Computed values

Within r2SCAN+rVV10, the reaction Ru(tmm)(CO)3 → Ru(tmm)(CO)2* + CO (Ru(tmm)(CO)3 = tricarbonyl(trimethylenemethane)ruthenium) at a full inhibitor layer of aniline (bound by aniline → C6H6N* + H*; 1.4 per nm²) on dried amorphous SiO2, with strained, exposed Si and 1.4 free OH per nm² (1.45 nm² cell) (remark: an unconfirmed saddle; one patch of a glass that a learned potential made; the slab has a lower form) is found to have a length of the reacting Ru–O bond in the transition-state structure of 2.64 angstrom and a length of the reacting Ru–C bond in the transition-state structure of 2.62 angstrom.
The reaction Ru(tmm)(CO)3 → Ru(tmm)(CO)2* + CO (Ru(tmm)(CO)3 = tricarbonyl(trimethylenemethane)ruthenium) at a full inhibitor layer of butanethiol (bound by BuSH + OH* → C4H9S* + H2O; 2.7 per nm²) on amorphous TiO2 with 4.1 OH per 100 Å² of surface (1.46 nm² of surface per supercell) was studied in r2SCAN+rVV10 (remark: one patch of a glass that a learned potential made), where its length of the reacting Ru–O bond in the transition-state structure equals 2.65 angstrom and its length of the reacting Ru–C bond in the transition-state structure equals 2.80 angstrom.
Within r2SCAN+rVV10, the reaction [C2H3O2]* + Ru(tmm)(CO)3 → [C2H3O2]Ru(tmm)(CO)2* + CO (Ru(tmm)(CO)3 = tricarbonyl(trimethylenemethane)ruthenium) at a full inhibitor layer of acetic acid (bound by AcOH → C2H3O2* + H*; 3.2 per nm²) on clean C54-TiSi2(001) surface (1.57 nm² of surface per supercell) (remark: the slab has a lower form) is found to have a length of the reacting Ru–O bond in the transition-state structure of 2.88 angstrom and a length of the reacting Ru–C bond in the transition-state structure of 3.02 angstrom.
Within r2SCAN+rVV10, the reaction [C2F3O2]* + Ru(tmm)(CO)3 → [C2F3O2]Ru(tmm)(CO)2* + CO (Ru(tmm)(CO)3 = tricarbonyl(trimethylenemethane)ruthenium) at a full inhibitor layer of CF3COOH (bound by CF3COOH → C2O2F3* + ½ H2; 6.3 per nm²), less one molecule per cell, on clean (0001) surface of ruthenium (1.57 nm² of surface per supercell) (remark: an unconfirmed saddle) is found to have a length of the reacting Ru–O bond in the transition-state structure of 2.60 angstrom and a length of the reacting Ru–C bond in the transition-state structure of 2.82 angstrom.
Within r2SCAN+rVV10, the reaction [C2H3O2]* + Ru(acac)3 → acac* + [C2H3O2]Ru(acac)2 (Ru(acac)3 = tris(acetylacetonato)ruthenium) at a full inhibitor layer of acetic acid (bound by AcOH + NH2* → C2H3O2* + NH3; 4.3 per nm²), less one molecule per cell, on a-Si3N4 with an areal density of 4.3 per nm² for NH2 and 4.3 per nm² for NH (1.16 nm² of surface per supercell) (remark: one patch of a glass that a learned potential made; the slab has a lower form) is found to have a transition-state Ru···O separation, minimum of 3 reacting pairs of 2.05 angstrom, a longest of the 3 reacting Ru–O distances at the transition state of 3.17 angstrom, a transition-state O-Si distance of the reacting pairs, shorter of the two of 1.84 angstrom and a longer of the two reacting O-Si distances at the TS of 2.27 angstrom.
Within r2SCAN+rVV10, the reaction Ru(tmm)(CO)3 → Ru(tmm)(CO)2* + CO (Ru(tmm)(CO)3 = tricarbonyl(trimethylenemethane)ruthenium) at a full inhibitor layer of bis(dimethylamino)dimethylsilane (bound by SiMe2(NMe2)2 + H* → SiC4H12N* + C2H7N; 1.7 per nm²) on amorphous HfO2 with 6.7 OH per 100 Å² of surface (1.19 nm² of surface per supercell) (remark: one patch of a glass that a learned potential made) is found to have a length of the reacting Ru–O bond in the transition-state structure of 3.11 angstrom and a length of the reacting Ru–C bond in the transition-state structure of 3.23 angstrom.
The reaction RuO4 → RuO3* + O* at a full inhibitor layer of 1,3-dimethylimidazol-2-ylidene (bound by IMe → C5H7N2* + ½ H2; 3.4 per nm²), less one molecule per cell, on clean (111) surface of copper (1.48 nm² of surface per supercell) was studied in r2SCAN+rVV10 (remark: the inhibitors move aside, over an unknown barrier), where its length of the reacting Ru–O bond in the transition-state structure equals 2.52 angstrom, its length of the reacting Ru–Cu bond in the transition-state structure equals 2.62 angstrom and its length of the reacting O–Cu bond in the transition-state structure equals 1.93 angstrom.
Within r2SCAN+rVV10, the reaction [C5H7O2]* + Ru(tmm)(CO)3 → [C5H7O2]Ru(tmm)(CO)2* + CO (Ru(tmm)(CO)3 = tricarbonyl(trimethylenemethane)ruthenium) at a full inhibitor layer of acetylacetone (enol) (bound by Hacac + OH* → C5H7O2* + H2O; 2.8 per nm²), less one molecule per cell, on wurtzite-type CoO(0001) surface with a bridging OH coverage of 5.7 nm⁻² (model of the native oxide of Co) (1.40 nm² of surface per supercell) is found to have a length of the reacting Ru–O bond in the transition-state structure of 2.95 angstrom and a length of the reacting Ru–C bond in the transition-state structure of 3.35 angstrom.
Within r2SCAN+rVV10, the reaction Ru(tmm)(CO)3 → Ru(tmm)(CO)2* + CO (Ru(tmm)(CO)3 = tricarbonyl(trimethylenemethane)ruthenium) at a full inhibitor layer of trimethoxy(propyl)silane (bound by Si(nPr)(OMe)3 + H* → SiC5H13O2* + CH4O; 2.0 per nm²) on amorphous WO3 with 4.1 OH/nm² (model of the native oxide on W) (1.46 nm² of surface per supercell) (remark: an unconfirmed saddle; one patch of a glass that a learned potential made) is found to have a length of the reacting Ru–O bond in the transition-state structure of 2.73 angstrom and a length of the reacting Ru–C bond in the transition-state structure of 2.86 angstrom.
The reaction [C5H7O2]* + Ru(tmm)(CO)3 → [C5H7O2]Ru(tmm)(CO)2* + CO (Ru(tmm)(CO)3 = tricarbonyl(trimethylenemethane)ruthenium) at a full inhibitor layer of acetylacetone (enol) (bound by Hacac + OH* → C5H7O2* + H2O; 3.1 per nm²) on amorphous Ta2O5 with 4.7 OH per 100 Å² of surface (1.27 nm² of surface per supercell) was studied in r2SCAN+rVV10 (remark: an unconfirmed saddle; one patch of a glass that a learned potential made; the slab has a lower form), where its length of the reacting Ru–O bond in the transition-state structure equals 2.65 angstrom and its length of the reacting Ru–C bond in the transition-state structure equals 2.56 angstrom.
The reaction [C2H3O2]* + Ru(tmm)(CO)3 → [C2H3O2]Ru(tmm)(CO)2* + CO (Ru(tmm)(CO)3 = tricarbonyl(trimethylenemethane)ruthenium) at a full inhibitor layer of acetic acid (bound by AcOH + OH* → C2H3O2* + H2O; 4.5 per nm²), less one molecule per cell, on hydroxylated m-ZrO2(-111) slab carrying 4.5 bridging OH per nm² (1.33 nm² of surface per supercell) was studied in r2SCAN+rVV10 (remark: an unconfirmed saddle), where its length of the reacting Ru–O bond in the transition-state structure equals 2.70 angstrom and its length of the reacting Ru–C bond in the transition-state structure equals 2.78 angstrom.
The reaction [C2H3O2]* + Ru(tmm)(CO)3 → [C2H3O2]Ru(tmm)(CO)2* + CO (Ru(tmm)(CO)3 = tricarbonyl(trimethylenemethane)ruthenium) at a full inhibitor layer of acetic acid (bound by AcOH + OH* → C2H3O2* + H2O; 3.8 per nm²), less one molecule per cell, on Ru(0001) surface covered by disordered RuO2 with 3.8 OH/nm² (Ru native-oxide model) (1.57 nm² of surface per supercell) was studied in r2SCAN+rVV10 (remark: an unconfirmed saddle; one patch of a glass that a learned potential made; the reference layer relaxed to a lower form), where its length of the reacting Ru–O bond in the transition-state structure equals 2.76 angstrom and its length of the reacting Ru–C bond in the transition-state structure equals 2.76 angstrom.
Within r2SCAN+rVV10, the reaction Ru(tmm)(CO)3 → Ru(tmm)(CO)2* + CO (Ru(tmm)(CO)3 = tricarbonyl(trimethylenemethane)ruthenium) at a full inhibitor layer of ethanol (bound by EtOH + OH* → C2H5O* + H2O; 5.6 per nm²), less one molecule per cell, on Cu2O(100) slab with 5.6 bridge-bonded OH per nm² (native Cu oxide model) (1.43 nm² of surface per supercell) is found to have a length of the reacting Ru–O bond in the transition-state structure of 3.11 angstrom and a length of the reacting Ru–C bond in the transition-state structure of 2.68 angstrom.
Within r2SCAN+rVV10, the reaction [C2H5O]* + Ru(tmm)(CO)3 → [C2H5O]Ru(tmm)(CO)2* + CO (Ru(tmm)(CO)3 = tricarbonyl(trimethylenemethane)ruthenium) at a full inhibitor layer of ethanol (bound by EtOH → C2H5O* + ½ H2; 4.2 per nm²) on clean (111) surface of platinum (1.67 nm² of surface per supercell) (remark: an unconfirmed saddle; the reference layer relaxed to a lower form) is found to have a length of the reacting Ru–O bond in the transition-state structure of 2.71 angstrom and a length of the reacting Ru–C bond in the transition-state structure of 2.73 angstrom.